Simulation summary

Calculations on sulfur on the bromine site (S_Br) (next to 2 Th) in a sheet of SrThBr6 (1-in-24 replacement) with HISS (remark: doubtful) yield a computed largest energy gap near the Fermi level of 2.406 eV.

With HSE06, we obtain for the (010) surface of BaPb4Se5 [Immm] (9.3 Å film) an average nearest-neighbor distance ⟨dNN⟩ of 3.035 angstrom, a film thickness t from the outermost nuclear positions of 6.348 angstrom and a minimum nearest-neighbour distance of 2.947 angstrom.